Calculated properties

| Formula | Symmetry | Case | Theory | Result |
|---|---|---|---|---|
| CrVB4 | P6/mmm | - | r2SCAN meta-GGA | bulk modulus K 255 GPa |
| Ca3CdO4 | Cmmm | - | HSE06+D3 | ΔEf -2.7 eV per atom |
| α-Sr3P2O8 | - | - | G0W0 from r²SCAN | one-shot GW band gap 8.78 eV |
| Sn2LaCa | Pmmn | - | r2SCAN meta-GGA | bulk modulus K 50 GPa |
| Co5Fe3 | Cmmm | - | r2SCAN meta-GGA | ΔEf -0.2 eV per atom |
| Mn3Co4Ge | I4/mmm | - | r2SCAN meta-GGA | largest atomic magnetic moment 3.32 μB; magnetisation μ0M 1.91 T |
| ZnBa2As2 | Ibam | - | r²SCAN+rVV10 | degree of elongation of the equilibrium particle shape 1.093; flatness of the equilibrium crystal habit 1.23; Wulff area fraction of the main facet family 29 %; weighted surface energy γ̄ (Wulff shape) 0.60 J m⁻²; formation energy at a particle size of 5 nm -1.023 eV per atom; Wulff shape sphericity Ψ 0.91 |
| Y2TeS2 | P-3m1 | nonmagnetic calculation | r²SCAN+rVV10 | ΔEf -2.2 eV per atom |
| Ag3PS4 | Pmn21 | - | r2SCAN meta-GGA | ρ 4.66 g/cm3; E_hull (compound itself excluded from the hull) -21 meV/atom; crystal binding energy relative to isolated atoms 3.24 eV per atom |
| Zr7N8 | P-1 | - | r²SCAN+rVV10 | volume per atom 13 Å3/atom |
| CdCu6GeS8 | F-43m | - | HSE06 hybrid DFT | ρ 4.54 g/cm3; E_hull (compound itself excluded from the hull) 123 meV/atom |
| (010)-oriented GaCdAgTe3 surface | Cm | - | HSE06, as a correction to r²SCAN+rVV10 | HSE06 ionization potential 5.09 eV; electron affinity (EA) from the HSE06 hybrid functional 4.25 eV |